[rev-vdW-DF2] solid Cu(C7H11N2)2 (C7H11N2 has SMILES CC([NH-])=CC1=NCCC1), molecular crystal in the P-1 structure, primitive cell of 2 formula units (remark: this method missed its lab check on differences between like compounds; this functional's sublimation energies depend on the pseudopotentials): energy change of a free molecule on relaxing from its shape in the crystal = -7.4 kJ/mol